Calculated properties

HSE06 predicts that an aluminum vacancy in θ-aluminium oxide (space group C2/m, No. 12) (charge -1, spin 1, on the Al site with 4 O at a mean 1.77 Å, about C2h symmetry, nucleus: Al with 6 O at 1.89 to 1.96 Å, part of the defect, 3.61 Å from the atom with the most spin) (remark: the isotropic part lacks core polarization) has a principal ²⁷Al hyperfine value (smallest in size) of 0.26 MHz, a principal ²⁷Al hyperfine value (middle in size) of -0.97 MHz and a principal ²⁷Al hyperfine value (largest in size) of -1.00 MHz.
HSE06 predicts that an aluminum vacancy in AlN (aluminium nitride) (charge -2, spin 1/2, about Cs symmetry, nucleus: Al with 4 N at 1.80 to 1.93 Å, 3.76 Å from the atom with the most spin, mean of 4 alike) (remark: the isotropic part lacks core polarization) has a principal ²⁷Al hyperfine value (smallest in size) of -0.61 MHz, a principal ²⁷Al hyperfine value (middle in size) of -1.56 MHz and a principal ²⁷Al hyperfine value (largest in size) of -1.67 MHz.